Relaxed structures from a DFT study of the aqueous equilibrium [Zr(C2H5NO2)(OH)2(H2O)4]²⁺ + C2H5NO2 ⇌ [Zr(C2H4NO2)(C2H5NO2)(OH)(H2O)3]²⁺ + 2 H2O; ligand, in any protonation state: glycinate

They can include metastable forms and fragments. Learned potentials proposed many of the starting structures.

A dissolved species (4 C, 16 H, 2 N, 8 O and 1 Zr atoms, charge +2, singlet), relaxed in B3LYP-D4 in a continuum of water:
31
pbc="F F F"
Zr 0.776 -0.584 0.039
N 0.274 2.023 2.713
C 1.754 2.125 2.76
C 2.426 1.849 1.418
O 3.588 2.208 1.253
O 1.719 1.224 0.534
H -0.134 2.743 2.102
H -0.123 2.165 3.651
H 2.124 1.38 3.481
H 2.032 3.124 3.119
N -2.817 -1.207 -1.182
C -2.307 -2.021 -2.314
C -0.835 -2.388 -2.168
O -0.29 -3.011 -3.073
O -0.25 -2.02 -1.074
H -3.801 -0.947 -1.334
H -2.767 -1.718 -0.29
H -2.903 -2.941 -2.384
H -2.441 -1.446 -3.24
O 1.859 -0.276 -1.95
O -0.744 0.869 -1.038
O 2.09 -1.718 0.878
O -0.532 -0.411 1.562
H -0.057 1.086 2.36
H -2.262 -0.336 -1.074
H 1.545 -0.687 -2.772
H 2.22 0.594 -2.187
H -0.526 1.148 -1.943
H -0.976 1.68 -0.554
H 2.849 -2.175 1.257
H -1.492 -0.331 1.452

A dissolved species (4 C, 18 H, 2 N, 9 O and 1 Zr atoms, charge +2, singlet), relaxed in B3LYP-D4 in a continuum of water:
34
pbc="F F F"
Zr 0.382 1.584 -0.227
N -0.354 -1.995 1.916
C -1.715 -1.405 1.969
C -1.934 -0.351 0.896
O -2.994 0.279 0.882
O -0.952 -0.14 0.081
H -0.255 -2.655 1.134
H -0.154 -2.52 2.777
H -2.46 -2.207 1.875
H -1.845 -0.923 2.947
N 0.156 -2.047 -1.788
C 0.778 -1.375 -2.956
C 1.706 -0.234 -2.559
O 2.518 0.189 -3.376
O 1.548 0.24 -1.364
H 0.854 -2.555 -1.23
H -0.544 -2.734 -2.097
H 1.322 -2.122 -3.547
H -0.028 -0.954 -3.576
O -0.009 2.453 -1.984
O 1.688 -0.023 1.339
O -1.719 2.61 0.003
O -0.293 1.793 2.11
O 1.751 2.895 0.344
H 0.387 -1.267 1.798
H -0.318 -1.376 -1.146
H 0.615 2.481 -2.727
H 2.155 0.383 2.087
H 2.378 -0.447 0.802
H -2.002 3.001 -0.841
H -2.411 1.95 0.249
H 0.445 1.898 2.732
H -0.878 2.55 2.275
H 2.185 3.023 1.2

A dissolved species (4 C, 16 H, 2 N, 8 O and 1 Zr atoms, charge +2, singlet), relaxed in B3LYP-D4 in a continuum of water:
31
pbc="F F F"
Zr -0.611 0.196 1.204
N -1.846 0.93 -0.656
C -3.129 0.228 -0.832
C -3.09 -1.107 -0.108
O -2.094 -1.242 0.723
O -3.95 -1.965 -0.283
H -1.994 1.942 -0.618
H -1.241 0.768 -1.467
H -3.381 0.075 -1.891
H -3.936 0.821 -0.375
N 2.291 -0.017 -2.512
C 2.71 -1.11 -1.6
C 1.842 -1.181 -0.356
O 0.879 -0.337 -0.282
O 2.108 -2.04 0.499
H 2.355 0.906 -2.06
H 2.886 0.005 -3.352
H 3.755 -0.941 -1.308
H 2.647 -2.062 -2.144
O 0.05 -1.747 2.147
O -1.638 1.129 2.544
O 0.244 2.251 0.666
O 1.266 0.566 2.519
H 1.316 -0.134 -2.825
H -0.607 -2.452 2.021
H 0.878 -2.04 1.661
H -1.812 1.819 3.196
H -0.31 3.043 0.771
H 0.741 2.363 -0.162
H 1.983 -0.091 2.535
H 1.689 1.423 2.344

A dissolved species (4 C, 16 H, 2 N, 8 O and 1 Zr atoms, charge +2, singlet), relaxed in B3LYP-D4 in a continuum of water:
31
pbc="F F F"
Zr -0.275 1.035 1.353
N -0.031 0.997 -3.395
C -0.687 2.094 -2.64
C -0.438 1.908 -1.163
O 0.628 1.36 -0.76
O -1.315 2.235 -0.314
H -0.348 0.074 -3.025
H 0.994 1.033 -3.31
H -1.763 2.072 -2.845
H -0.274 3.058 -2.97
N 0.461 -2.837 1.077
C 0.079 -2.781 -0.355
C -0.648 -1.49 -0.707
O -0.932 -1.283 -1.891
O -0.922 -0.702 0.269
H 1.048 -2.018 1.331
H -0.365 -2.826 1.691
H -0.566 -3.64 -0.586
H 0.992 -2.856 -0.961
O -0.115 -0.137 3.302
O 1.743 -0.21 1.339
O 0.818 2.572 1.945
O -1.994 1.431 2.285
H 2.261 -0.083 0.526
H -2.662 2.008 1.887
H 1.702 2.852 1.668
H -0.921 -0.246 3.833
H 0.991 -3.694 1.283
H -0.263 1.05 -4.396
H 2.361 -0.055 2.074
H 0.439 -0.92 3.454

A dissolved species with 12 outer waters (4 C, 40 H, 2 N, 20 O and 1 Zr atoms, charge +2, singlet), relaxed in B3LYP-D4 in a continuum of water:
67
pbc="F F F"
Zr -1.25 1.975 0.148
N 0.032 -0.391 -4.128
C -0.895 0.738 -3.897
C -0.886 1.212 -2.467
O -0.236 0.6 -1.565
O -1.601 2.197 -2.143
H -0.071 -1.118 -3.408
H 1.045 -0.074 -4.145
H -1.921 0.419 -4.132
H -0.631 1.567 -4.568
N -1.579 -1.94 -0.751
C -2.927 -1.634 -1.283
C -3.471 -0.307 -0.766
O -4.611 0.027 -1.114
O -2.703 0.385 -0.012
H -0.908 -1.196 -1.008
H -1.597 -2.012 0.294
H -3.612 -2.444 -1
H -2.876 -1.59 -2.38
O -1.639 2.128 2.355
O 0.049 0.335 1.193
O 0.339 3.105 0.144
O -2.635 3.429 0.1
H 0.784 0.008 0.65
H -2.991 3.816 0.912
H 1.321 3.064 0.128
H -2.301 1.455 2.707
H -1.23 -2.828 -1.131
H -0.163 -0.83 -5.036
H 0.446 0.651 2.058
H -0.828 2.03 2.905
O 2.627 0.632 -1.475
H 3.04 -0.159 -1.056
H 1.659 0.502 -1.447
O 2.616 0.547 -4.189
H 2.784 0.579 -3.214
H 3.257 -0.089 -4.543
O -0.521 -3.304 3.97
H -0.588 -4.26 3.825
H 0.383 -3.062 3.67
O -3.316 0.248 3.15
H -3.376 0.145 4.112
H -2.818 -0.545 2.83
O 3.334 1.961 2.734
H 3.281 2.299 1.811
H 3.667 1.034 2.639
O 4.136 -0.663 2.465
H 4.212 -0.865 1.507
H 3.365 -1.202 2.741
O -5.05 -0.188 -3.899
H -5.078 -1.126 -4.139
H -4.951 -0.187 -2.923
O 3.05 2.787 0.097
H 2.998 2.009 -0.518
H 3.621 3.439 -0.335
O 1.812 -2.292 2.78
H 1.271 -1.754 2.179
H 2.127 -3.025 2.227
O -1.699 -1.697 2.063
H -1.327 -2.328 2.726
H -0.999 -1.026 1.913
O 0.824 1.437 3.45
H 1.771 1.698 3.246
H 0.86 0.873 4.237
O 4.041 -1.4 -0.271
H 3.645 -2.286 -0.28
H 4.887 -1.504 -0.736

A dissolved species with 12 outer waters (4 C, 40 H, 2 N, 20 O and 1 Zr atoms, charge +2, singlet), relaxed in B3LYP-D4 in a continuum of water:
67
pbc="F F F"
Zr -0.846 1.147 1.136
N -1.227 0.88 -3.724
C -2.211 1.469 -2.796
C -1.74 1.379 -1.37
O -0.665 0.777 -1.094
O -2.403 1.891 -0.42
H -1.007 -0.114 -3.492
H -0.315 1.382 -3.675
H -3.17 0.936 -2.887
H -2.382 2.522 -3.057
N 0.459 -2.494 1.706
C -0.467 -2.946 0.649
C -1.605 -1.965 0.396
O -2.492 -2.276 -0.401
O -1.565 -0.851 1.042
H 0.851 -1.56 1.476
H -0.01 -2.416 2.631
H -0.885 -3.923 0.926
H 0.095 -3.066 -0.288
O 0.052 0.813 3.157
O 1.22 0.149 0.813
O 0.189 2.871 0.949
O -2.369 1.687 2.383
H 1.47 -0.007 -0.139
H -3.219 1.928 1.987
H 1.135 2.854 1.196
H -0.613 0.613 3.859
H 1.259 -3.155 1.817
H -1.584 0.919 -4.71
H 1.933 0.736 1.186
H 0.826 0.227 3.344
O 1.91 -0.885 4.191
H 1.145 -1.449 4.451
H 2.484 -1.452 3.654
O -0.539 -2.158 4.397
H -0.843 -2.892 4.951
H -1.202 -1.441 4.507
O -3.217 -1.597 -6.719
H -2.514 -2.264 -6.669
H -3.634 -1.749 -7.582
O 0.312 3.942 -1.538
H 0.815 4.766 -1.46
H 0.255 3.582 -0.613
O 1.332 2.026 -3.137
H 1.034 2.774 -2.551
H 1.956 2.413 -3.769
O -2.287 0.965 -6.317
H -2.598 0.05 -6.525
H -1.633 1.171 -7.002
O 2.83 2.05 1.794
H 3.698 2.223 1.399
H 2.986 1.954 2.768
O 1.943 -0.269 -1.758
H 1.818 0.579 -2.255
H 2.868 -0.523 -1.891
O -0.145 -1.685 -2.991
H 0.2 -2.207 -3.73
H 0.648 -1.285 -2.567
O 3.051 1.656 4.486
H 2.706 0.74 4.552
H 3.946 1.621 4.856
O 2.675 -4.235 2.054
H 2.885 -4.371 2.991
H 3.488 -3.863 1.676
O -2.177 0.124 4.556
H -2.491 0.707 3.813
H -2.42 0.573 5.379

A dissolved species with 12 outer waters (4 C, 40 H, 2 N, 20 O and 1 Zr atoms, charge +2, singlet), relaxed in B3LYP-D4 in a continuum of water:
67
pbc="F F F"
Zr -1.239 -0.531 0.154
N -2.804 0.078 -1.495
C -4.01 -0.759 -1.498
C -3.683 -2.124 -0.916
O -2.577 -2.163 -0.237
O -4.433 -3.09 -1.059
H -3.068 1.071 -1.402
H -2.324 -0.001 -2.396
H -4.45 -0.869 -2.499
H -4.772 -0.305 -0.844
N 1.71 -0.045 -3.19
C 1.775 -1.517 -3.057
C 0.906 -2.063 -1.935
O 0.135 -1.245 -1.335
O 1.008 -3.275 -1.676
H 1.972 0.435 -2.3
H 2.362 0.272 -3.918
H 2.816 -1.811 -2.869
H 1.456 -1.975 -4.005
O -0.732 -2.241 1.524
O -2.256 0.449 1.471
O -0.546 1.431 -0.836
O 0.685 0.109 1.26
H 0.759 0.305 -3.453
H -0.711 -3.148 1.09
H 0.067 -2.193 2.079
H -2.338 1.265 2.008
H -0.876 2.274 -0.403
H 0.43 1.488 -0.859
H 1.359 0.525 0.655
H 0.546 0.738 2.019
O 2.929 -3.187 0.536
H 2.233 -3.358 -0.125
H 2.456 -2.85 1.327
O -3.809 2.85 -1.137
H -3.039 3.237 -0.665
H -3.866 3.343 -1.969
O 4.142 -0.916 -0.418
H 4.889 -0.734 0.172
H 3.727 -1.744 -0.064
O 3.524 3.503 -0.315
H 3.394 4.099 -1.07
H 3.182 3.999 0.446
O -1.976 2.814 2.83
H -1.135 2.477 3.229
H -2.478 3.243 3.539
O -1.546 3.6 0.286
H -1.084 4.447 0.202
H -1.693 3.449 1.255
O 1.812 -1.891 2.81
H 2.609 -1.82 3.357
H 1.738 -1.049 2.311
O 0.32 1.577 3.493
H 0.207 0.78 4.077
H 1.098 2.048 3.83
O 0.07 -0.772 4.824
H -0.83 -1.127 4.76
H 0.596 -1.304 4.191
O 2.326 1.06 -0.614
H 2.764 1.94 -0.51
H 3.039 0.371 -0.506
O -0.792 1.162 -3.634
H -0.786 1.517 -2.721
H -0.794 1.937 -4.216
O -0.51 -4.522 0.23
H 0.029 -4.123 -0.497
H 0.087 -5.142 0.676

A dissolved species with 12 outer waters (4 C, 40 H, 2 N, 20 O and 1 Zr atoms, charge +2, singlet), relaxed in B3LYP-D4 in a continuum of water:
67
pbc="F F F"
Zr -0.929 1.382 0.863
N -2.136 2.371 -0.901
C -3.569 2.043 -0.869
C -3.74 0.672 -0.244
O -2.687 0.219 0.364
O -4.799 0.043 -0.317
H -1.992 3.382 -0.914
H -1.726 2 -1.773
H -4.034 2.061 -1.865
H -4.101 2.768 -0.233
N 1.552 1.1 -3.07
C 1.957 -0.105 -2.314
C 1.237 -0.188 -0.984
O 0.413 0.743 -0.72
O 1.486 -1.154 -0.229
H 1.775 1.96 -2.519
H 2.048 1.15 -3.967
H 3.041 -0.08 -2.135
H 1.725 -1.003 -2.904
O -0.524 -0.674 1.537
O -1.834 2.243 2.354
O 0.048 3.366 0.404
O 0.993 1.426 2.112
H 0.519 1.075 -3.261
H -1.165 -1.442 1.451
H 0.306 -0.992 1.102
H -1.807 2.859 3.096
H 0.376 3.82 1.224
H 0.812 3.345 -0.234
H 1.224 0.617 2.652
H 1.832 1.649 1.628
O -4.461 -2.537 0.73
H -4.829 -3.146 0.072
H -4.596 -1.636 0.349
O 0.856 4.184 2.847
H 1.017 3.23 2.987
H 1.727 4.603 2.934
O 3.372 1.82 0.871
H 3.67 0.881 0.965
H 3.997 2.347 1.393
O 0.158 -2.962 3.507
H 0.563 -3.84 3.568
H -0.543 -3.051 2.831
O -1.215 0.795 -3.313
H -1.43 -0.069 -2.875
H -1.669 0.779 -4.168
O 2.201 3.144 -1.213
H 2.692 3.946 -1.447
H 2.754 2.668 -0.546
O 0.605 -5.641 -2.192
H 0.937 -5.468 -3.087
H 1.317 -6.142 -1.762
O 3.747 -0.857 1.298
H 4.541 -1.385 1.126
H 3.072 -1.157 0.652
O -1.879 -1.455 -1.921
H -1.253 -2.178 -1.682
H -2.09 -1.043 -1.064
O 1.901 -0.722 3.455
H 2.623 -0.912 2.82
H 1.31 -1.507 3.424
O -0.197 -3.366 -0.867
H 0.146 -4.166 -1.331
H 0.571 -2.796 -0.675
O -1.813 -2.94 1.346
H -2.766 -2.842 1.096
H -1.338 -3.241 0.537

A dissolved species with 12 outer waters (4 C, 42 H, 2 N, 21 O and 1 Zr atoms, charge +2, singlet), relaxed in B3LYP-D4 in a continuum of water:
70
pbc="F F F"
Zr -1.218 0.24 1.536
N -2.038 0.627 -3.421
C -2.686 1.409 -2.344
C -2.25 0.944 -0.973
O -1.097 0.426 -0.831
O -2.987 1.091 0.026
H -2.589 -0.238 -3.651
H -1.101 0.321 -3.131
H -3.775 1.342 -2.446
H -2.387 2.464 -2.439
N -0.075 -3.042 -0.301
C -1.247 -2.82 -1.172
C -2.379 -2.083 -0.469
O -3.479 -2.022 -1.041
O -2.127 -1.556 0.668
H 0.301 -2.15 0.074
H -0.335 -3.619 0.523
H -1.611 -3.79 -1.536
H -0.937 -2.222 -2.041
O -0.848 -1.553 2.926
O 0.851 -0.564 0.89
O -0.684 2.187 1.133
O -2.739 0.608 2.787
H 1.272 -0.141 0.113
H -2.7 0.339 3.716
H -0.515 2.736 1.912
H -0.974 -2.475 2.602
H 0.688 -3.522 -0.828
H -1.893 1.216 -4.272
H 1.58 -0.734 1.547
H -0.148 -1.578 3.622
O 0.104 0.957 3.294
H 0.353 0.336 4.009
H 0.967 1.369 3.005
O 2.859 -0.765 2.661
H 3.717 -1.117 2.38
H 2.945 0.224 2.676
O -1.084 -4.185 2.127
H -0.61 -4.812 2.695
H -1.994 -4.52 2.08
O 3.651 3.848 4.102
H 3.327 4.737 3.886
H 4.614 3.91 4.001
O -1.114 2.512 -5.276
H -0.737 2.173 -6.102
H -0.346 2.626 -4.666
O 0.822 2.769 -3.321
H 1.616 3.263 -3.578
H 1.158 1.951 -2.889
O 1.447 0.524 -1.716
H 1.68 -0.279 -2.207
H 0.475 0.47 -1.557
O 1.128 -1.199 4.699
H 1.937 -1.194 4.135
H 1.352 -1.628 5.538
O -3.577 -1.68 -3.752
H -3.135 -2.402 -4.225
H -3.559 -1.944 -2.8
O 2.506 1.885 2.542
H 2.566 2.161 1.589
H 2.93 2.599 3.073
O 2.667 2.568 -0.092
H 2.442 1.777 -0.62
H 1.906 3.169 -0.273
O 0.285 3.885 -0.721
H 0.295 3.508 -1.623
H -0.158 3.214 -0.137
O 1.972 -4.336 -1.779
H 2.856 -3.976 -1.599
H 1.862 -4.236 -2.738

A dissolved species with 12 outer waters (4 C, 42 H, 2 N, 21 O and 1 Zr atoms, charge +2, singlet), relaxed in B3LYP-D4 in a continuum of water:
70
pbc="F F F"
Zr -1.155 1.116 0.638
N -0.442 0.184 -4.3
C -1.206 1.259 -3.638
C -1.206 1.116 -2.134
O -0.385 0.357 -1.555
O -2.012 1.806 -1.447
H -0.987 -0.713 -4.296
H 0.456 0.024 -3.827
H -2.236 1.259 -4.018
H -0.75 2.23 -3.881
N -0.777 -2.783 0.314
C -1.563 -2.657 -0.932
C -2.474 -1.435 -0.941
O -3.265 -1.315 -1.889
O -2.365 -0.603 0.022
H -0.201 -1.933 0.497
H -1.397 -2.908 1.148
H -2.169 -3.563 -1.065
H -0.873 -2.577 -1.783
O -1.872 -0.082 2.502
O 0.57 -0.35 0.964
O 0.246 2.515 0.089
O -2.7 2.309 1.132
H 1.336 -0.212 0.341
H -2.932 2.437 2.063
H 0.725 2.463 -0.763
H -2.179 -1.011 2.376
H -0.146 -3.591 0.262
H -0.245 0.437 -5.302
H 0.999 -0.495 1.847
H -1.339 -0.094 3.327
O -0.285 2.006 2.631
H -0.184 1.425 3.419
H 0.567 2.491 2.542
O -0.959 -2.643 4.864
H -1.427 -2.761 5.704
H -0.68 -1.699 4.853
O 2.008 2.219 -2.139
H 2.689 2.908 -2.121
H 2.386 1.474 -1.618
O 1.874 -0.76 -8.129
H 1.536 -1.661 -8.253
H 2.673 -0.873 -7.59
O 3.739 1.134 1.882
H 4.655 1.354 2.108
H 3.23 1.987 1.898
O -0.098 0.025 4.58
H 0.804 -0.198 4.248
H -0.004 0.436 5.475
O -2.205 -1.998 -4.34
H -1.822 -2.887 -4.295
H -2.657 -1.869 -3.473
O -2.409 -2.764 2.58
H -1.959 -2.826 3.464
H -3.298 -3.133 2.689
O 2.114 -0.635 3.173
H 2.808 -0.023 2.82
H 2.538 -1.501 3.268
O 2.789 0.138 -0.474
H 3.3 0.465 0.308
H 3.278 -0.628 -0.813
O -0.015 0.875 -6.961
H 0.681 0.311 -7.378
H 0.297 1.787 -7.072
O 2.035 3.211 1.833
H 2.203 4.164 1.881
H 1.42 3.056 1.048
O 0.035 1.16 7.057
H 0.066 2.129 7.013
H 0.823 0.915 7.567
